Computed values

compound & case & method & remark & nuclear quadrupole coupling constant C_Q of ⁷¹Ga [MHz] \\
\hline
a-InGaZnO$_4$ & Ga atom (bonded to 5 O; 3.98 Å from the defect) at interstitial H (charge -1; as H on metal; nearest metals Zn at 1.6 Å, In at 1.9 Å, Zn at 2.6 Å, Ga at 3.0 Å and In at 3.3 Å) & LAK on r²SCAN geometries & such values missed their lab check; a learned potential made the glass; usually not the lowest form at this charge; the sign means little, as η is near 1 & -13.3 \\